Simulation summary

## monoclinic WO9S2 (P2_1/c)
r2SCAN+rVV10 results
computed least direct gap with spin-orbit coupling: 4.16 eV

## CoMnV4O12 (P1), (01-1) surface, ending in 2 O over CoV2, from the bulk band edges
HSE06 results
electron affinity: 5.44 eV

## AgMg2InSe4 (Cm), (001) surface, ending in Se over Mg, from the bulk band edges
HSE06 results
electron affinity: 5.54 eV

## monoclinic VTaO4 (P2/c), neutral vanadium vacancy, under vanadium-rich conditions
r2SCAN+U results
formation energy: 5.67 eV

## GeO2 (germania), diffusion of the Al(Ge)-V(Ge) complex, rutile, net charge -5
HSE06 results
remark: The guest and the vacancy have formal charges of one sign, so they may repel, and be kept together only by the definition; this method missed its lab check
migration barrier (along [1 -1 0]): 2.62 eV

## monoclinic Sb3AsTe6 (P2_1/m), (001) surface plane, top layer Te, then Sb, Te and Te, from the bulk band edges
HSE06 results
electron affinity: 4.24 eV

## M'-YTaO4 (P2/c), interstitial Ta
DD-RSH-CAM results
transition level above valence band (+5/+4): 3.36 eV
transition level below conduction band (+5/+4): 3.57 eV
transition level above valence band (+4/+3): 3.87 eV
transition level below conduction band (+4/+3): 3.06 eV
transition level above valence band (+3/+2): 3.97 eV
transition level below conduction band (+3/+2): 2.96 eV

## theta-aluminum oxide, substitutional N on the O site neighboring the Al vacancy
r2SCAN results
remark: N_O–v_Al(-3) may not be converged; N_O–v_Al can rearrange into a lower defect
transition level above valence band (-2/-3): 2.64 eV

## cubic InYF6 (Fm-3m), native F interstitial
HSE06 results
transition level above valence band (+1/0): 0.82 eV
transition level below conduction band (+1/0): 7.47 eV
transition level above valence band (0/-1): 2.70 eV
transition level below conduction band (0/-1): 5.59 eV

## Sr2NF (Fd-3m), self-trapped hole
r2SCAN results
trapping energy: 0.45 eV
level above valence band: 1.07 eV
distortion energy: 0.62 eV
hopping barrier: 0.04 eV

## cubic Ca3AsBr3 (Pm-3m), (110) surface plane, top layer a half-occupied layer of Ca2Br2, then CaAsBr, from the bulk band edges
r2SCAN+rVV10 results
electron affinity: 1.56 eV

## rhombohedral AgInSe2 (silver indium diselenide) (R-3m), (0001) surface plane, top layer a half-occupied layer of In, then Se
r2SCAN results
outer atoms move out from slab middle (In): -1.95 Å

## monoclinic Al3GaN4 (Pm), substitutional Mg on the Al site, Wyckoff position 1a at (0.5, 0, 0.33), chemical potentials most favourable to the defect
r2SCAN with HSE06 band edges results
remark: further charges may be stable
formation energy with Fermi level at valence band top (charge 0): 2.12 eV
formation energy with Fermi level at valence band top (charge -1): 3.00 eV

## rhombohedral MgLa2GeO6 (R-3), H interstitial, defect formation energy minimized over growth conditions
r2SCAN with HSE06 band edges results
formation energy with Fermi level at valence band top (charge +1): -1.18 eV
formation energy with Fermi level at valence band top (charge -1): 6.97 eV

## CuAu-type GaInAs2, As on the In site
r2SCAN+rVV10 with HSE06 band edges results
remark: further charges may be stable
zero phonon line (electron capture at charge +2): 0.47 eV
relaxation energy (electron capture at charge +2): 0.17 eV
mean phonon energy (electron capture at charge +2): 21 meV
lower bound on the Huang Rhys factor (electron capture at charge +2): 7.9
classical barrier to nonradiative capture (electron capture at charge +2): 0.14 eV
emission peak if radiative (electron capture at charge +2): 0.30 eV

## hexagonal Co3Si (P6_3/mmc), (10-11) surface plane, top layer CoSi, then 2 Co
r2SCAN results
tensile surface stress averaged over directions: 1.7 N/m

## orthorhombic Ca3AsN, substitutional C on the N site, defect formation energy minimized over growth conditions
r2SCAN with HSE06 band edges results
formation energy with Fermi level in mid gap: 1.70 eV

## monoclinic NbAlSrO5 (C2/c), (001) surface plane, top layer a half-occupied layer of SrAlO, then O
r2SCAN results
outer atoms move out from slab middle (Sr): -0.50 Å
outer atoms move out from slab middle (O): -0.23 Å
outer atoms move out from slab middle (Al): -0.97 Å

## triclinic Y2CuS2O14Te2 (P-1), (011) surface plane, top layer a half-occupied layer of O, then a half-occupied layer of S2O2, O, a half-occupied layer of O and Y, from the bulk band edges
HSE06 results
electron affinity: 5.85 eV

## C19H13BrO3S (P-1), Br vacancy
r2SCAN+rVV10 with HSE06 band edges results
transition level above valence band (0/-1): 2.91 eV
transition level below conduction band (0/-1): 0.61 eV

## tetragonal ZnCdSi2P4 (I-4), substitutional Nd on the Cd site, defect formation energy minimized over growth conditions
r2SCAN with HSE06 band edges results
formation energy with Fermi level at valence band top (charge +1): 0.98 eV
formation energy with Fermi level at valence band top (charge 0): 2.83 eV
formation energy with Fermi level at valence band top (charge -1): 4.96 eV
formation energy with Fermi level at valence band top (charge -2): 7.70 eV

## Mg4Te3S (Pmn21), (110) surface, ending in MgS over MgTe
r2SCAN+rVV10 results
computed gap at face: 3.07 eV

## rhombohedral CdMgO2 (R3m), H interstitial, defect formation energy minimized over growth conditions
r2SCAN with HSE06 band edges results
formation energy with Fermi level at valence band top (charge +1): -1.27 eV
formation energy with Fermi level at valence band top (charge 0): 0.84 eV

## monoclinic hafnia, substitutional Sn on the Hf site neighboring a native O interstitial
HSE06 results
remark: the host may rearrange around Sn_Hf–O_i(-4)
transition level above valence band (-2/-4): 4.63 eV
transition level below conduction band (-2/-4): 1.05 eV